Cu4 Mg1 Nb1 (space group F-43m, #216) / r2SCAN-L / formation energy per atom 0.08 eV atom⁻¹